Compound; Case; Method; Remark; Initial-state Ga 1s binding-energy shift (relative to its element's mean in the defect-free film) [eV]; Initial-state Ga 1s binding-energy shift (relative to the same atom without the defect) [eV]
amorphous InGaZnO4 of low density (4.75 g/cm³); "Ga atom (bonded to 4 O; 3.36 Å from the defect) at interstitial H (charge -1; as H on metal; nearest metals Zn at 1.6 Å, In at 2.1 Å, Zn at 2.1 Å, Ga at 3.0 Å and In at 3.2 Å)"; r2SCAN; "not checked against measurements; a learned potential made the glass; usually not the lowest form at this charge; without the cell's charged background, about 0.2 eV higher per unit of positive charge; with the core hole its sign may differ"; -0.26; -0.13